First-principles data

B1 lithium chloride (partner: Li(001)) was studied in r²SCAN, where its adhesion work on the Li(001) surface (r2SCAN meta-GGA) equals 0.24 J/m^2.